Calculated properties

formula & case & method & remark & thermodynamic threshold energy at 0 K [eV] \\
\hline
the gas-phase dissociative ionization e⁻ + AlCl(NHtBu) → Al(NHtBu)⁺ + Cl + 2 e⁻ & - & PBE0-D3(BJ)//ωB97X-D3(BJ) & not checked against measurements & 11.10 \\
the gas-phase dissociative ionization e⁻ + BEt2Cl → BEt2⁺ + Cl + 2 e⁻ & - & CCSD(T)//ωB97X-D3(BJ) & not checked against measurements & 11.28 \\
gas-phase dissociative ionization e⁻ + SnMeCl → SnCl⁺ + CH3 + 2 e⁻ & - & PBE0-D3(BJ)//ωB97X-D3(BJ) & not checked against measurements & 9.51 \\
gas-phase ion-pair formation e⁻ + (CF3)2C=CH2 → CF3CCH2⁻ + CF3⁺ + e⁻ & parent molecule: hexafluoroisobutene & B2GP-PLYP-D3(BJ)//ωB97X-D3(BJ) & not checked against measurements & 11.66 \\
gas-phase dissociative electron attachment e⁻ + EtCpH → C5H5 (SMILES [C]1=CC=CC1) + C2H5⁻ & parent molecule: 1-ethylcyclopentadiene & CCSD(T)//ωB97X-D3(BJ) & not checked against measurements & 4.75 \\
the gas-phase dissociative ionization e⁻ + PtHMe3 → PtMe3⁺ + H + 2 e⁻ & - & B2GP-PLYP-D3(BJ)//ωB97X-D3(BJ) & not checked against measurements & 8.72 \\
gas-phase ion-pair dissociation e⁻ + SiHFClBr → SiHFBr⁺ + Cl⁻ + e⁻ & - & r2SCAN-D4//ωB97X-D3(BJ) & not checked against measurements & 9.20 \\
gas-phase ion-pair formation e⁻ + Mo(NtBu)(OH) → Mo(NtBu)⁺ + OH⁻ + e⁻ & - & ωB97M-V//ωB97X-D3(BJ) & not checked against measurements & 9.31 \\
gas-phase ion-pair dissociation e⁻ + SiClBrI → SiBrI⁺ + Cl⁻ + e⁻ & - & CCSD(T)//ωB97X-D3(BJ) & not checked against measurements & 8.27 \\
ion-pair dissociation of gaseous OsI into Os⁺ and I⁻ by electron impact & - & B2GP-PLYP-D3(BJ)//ωB97X-D3(BJ) & not checked against measurements; includes a large, rough spin-orbit shift & 7.90 \\
gas-phase ion-pair dissociation e⁻ + CFI$_{3}$ → CI$_{3}$⁺ + F⁻ + e⁻ & - & PBE0-D3(BJ)//ωB97X-D3(BJ) & not checked against measurements & 8.34 \\
the gas-phase dissociative electron attachment e⁻ + OsO → Os⁻ + O & - & ωB97M-V//ωB97X-D3(BJ) & not checked against measurements; a ground state's spin is unsure; spin-contaminated; lacks the spin-orbit correction & 4.04 \\